Computed values

CeRu2Si2 (I4/mmm) | r²SCAN+rVV10 | atomisation energy per atom 6.40 eV atom⁻¹
strontium hexaferrite (SrFe12O19) | r²SCAN+rVV10 | atomisation energy per atom 5.43 eV atom⁻¹
α-VIr | r2SCAN meta-GGA | atomisation energy per atom 6.50 eV atom⁻¹
1T-NiTe2 (P-3m1) | r2SCAN meta-GGA | atomisation energy per atom 3.29 eV atom⁻¹